{"formula": "SnPdYLi", "sg": "F-43m, #216", "xc": "DFT-PBEsol", "remark": "doubtful", "static dielectric constant": 26.5}
{"formula": "Rb2SeCl4Br2", "sg": "I4/mmm, #139", "xc": "DFT-PBEsol", "static dielectric constant": 9.1}
{"formula": "Cs3H2F", "sg": "Fmmm, #69", "xc": "DFT-PBEsol", "static dielectric constant": 10.8}
{"formula": "HgCdMg2Se4", "sg": "I-42m, #121", "xc": "DFT-PBEsol", "remark": "doubtful", "static dielectric constant": 10.9}
{"formula": "MgPbCdO2ICl", "sg": "Cm", "xc": "DFT-r2SCAN", "static dielectric constant": 14.1}
{"formula": "Cd2ZnC3N6", "sg": "C2/m, #12", "case": "biaxially strained by +2% in the (010) plane, cell otherwise fixed", "xc": "DFT-r2SCAN", "static dielectric constant": 19.1}
{"formula": "CsClF6", "sg": "R-3, #148", "case": "biaxially strained by +1.6% in the (0001) plane, cell otherwise fixed", "xc": "r²SCAN+D3(BJ)-ATM", "static dielectric constant": 8.6}
{"formula": "KLiZnTe2", "sg": "P3m1", "xc": "DFT-r2SCAN", "remark": "doubtful", "static dielectric constant": 9.6}